Calculated properties

Hg3ZnTe4 [P-4m2] | PET-OMAD-S (machine-learned potential) | lowest q = 0 optical phonon frequency ν_opt (minus sign if imaginary): 13.47 1/cm
TiS2 [P-3m1], +3% biaxial strain in the (0001) plane, other dimensions held | LDA | lowest q = 0 optical phonon frequency ν_opt (minus sign if imaginary): 143.2 1/cm
wurtzite GaAs [P63mc], -2.4% biaxial strain in the (0001) plane | LDA | lowest q = 0 optical phonon frequency ν_opt (minus sign if imaginary): 52.84 1/cm
Al4SbAs3 [P-43m], -0.75% biaxial strain in the (001) plane | MACE-MPA-0+D3(BJ) (machine-learned potential) | lowest q = 0 optical phonon frequency ν_opt (minus sign if imaginary): 82.93 1/cm